Computed values

r²SCAN+U gives double perovskite La₂NiTiO₆ (111) (remark: perhaps lowered by a distortion) a specific surface energy of 1.21 J/m².
r²SCAN+rVV10 gives PrSmS₃ (0001) (space group #148) a specific surface energy of 0.72 J/m².
DFT (r2SCAN) gives Na₄SnO₃ (111̄) (space group #9) (remark: may be polar) a specific surface energy of 0.57 J/m².
r²SCAN+rVV10 gives the (111) surface of Sc3TlO (space group Pm-3m) a specific surface energy of 1.38 J/m².
DFT (r2SCAN) predicts that Zn₃TeSe₂ (101) (space group #9) has a specific surface energy of 0.37 J/m².
r²SCAN+rVV10 predicts that Ga₄SnSb₂Te (211) (space group #121) has a specific surface energy of 0.67 J/m².
r²SCAN+rVV10 gives Bi₃SiS₆ (110) (space group #36) a specific surface energy of 0.15 J/m².
DFT (r2SCAN) predicts that Sc₃MgRu₄ (110) (space group #229) has a specific surface energy of 1.92 J/m².